Co2PtNi in I4/mmm, (100) surface, 3.6 Å film by HSE => theoretical band gap Eg 0.00 eV